{"formula": "Gd2Ni8GaGe", "sg": "Immm", "xc": "hybrid DFT (HSE06)", "magnetization M [μB per atom]": 1.1}